Calculated properties

ordered Ga₀.₂Al₀.₈As (I4̄m2, tetragonal) was studied in SCAN (remark: doubtful), where its CBM effective mass equals 0.32 m_0.

Within r2SCAN+D3(BJ), chlorothiazide (C₇H₆ClN₃O₄S₂) (P1, triclinic) (+1% (001) biaxial strain) (remark: doubtful: the k-points may have missed a band edge, or a crossing of bands) is found to have a CBM effective mass of 4.51 m_0.

Within HLE16, AgAuZnSiSe4 (I-4) is found to have a CBM effective mass of 0.17 m_0.

Within vdW-DF-cx, CTe₂ (P4₂/mnm, tetragonal) is found to have a CBM effective mass of 0.53 m_0.